DFT results

LAK on r2SCAN geometries gives a Ga atom (neighbours O at 1.78, 1.80 and 1.83 Å; nearest metal Ga at 2.77 Å; 1.9 Å from the defect) with the most spin in its sphere at an O vacancy (charge +1; the missing O was bonded to 2 Ga and 1 Zn; nearest metals Ga at 1.9 Å, Ga at 1.9 Å, Zn at 2.6 Å, Ga at 3.1 Å and Ga at 3.3 Å) in amorphous Ga-Zn oxide (Ga:Zn = 5:1) (remark: not checked against measurements; a learned potential made the glass; the isotropic part lacks core polarization; this form is never the stable one in HSE06) a ⁶⁹Ga isotropic hyperfine coupling constant of 661 MHz, a smallest-magnitude principal value of the ⁶⁹Ga hyperfine tensor of 596 MHz, an intermediate-magnitude principal component of the gallium-69 hyperfine interaction of 599 MHz and a principal ⁶⁹Ga HFCC (largest in magnitude) of 789 MHz. DFT (r2SCAN) gives a Ga atom (neighbours O at 1.82, 1.84, 1.87 and 1.88 Å; nearest metal Ga at 3.08 Å; 4.75 Å from the defect) at an O vacancy (charge +1; the missing O was bonded to 1 Ga and 2 Zn; nearest metals Ga at 1.9 Å, Zn at 2.3 Å, Zn at 2.3 Å, Zn at 3.1 Å and In at 3.7 Å) in amorphous InGaZnO4 of low density (5.24 g/cm³) (remark: not checked against measurements; a learned potential made the glass; this method's Ga and In couplings were 30 to 70% too small in two measured radicals; the isotropic part lacks core polarization; this form is never the stable one in HSE06) a ⁶⁹Ga isotropic hyperfine coupling constant of 117 MHz, a smallest-magnitude principal value of the ⁶⁹Ga hyperfine tensor of 113 MHz, an intermediate-magnitude principal component of the gallium-69 hyperfine interaction of 113 MHz and a principal ⁶⁹Ga HFCC (largest in magnitude) of 126 MHz.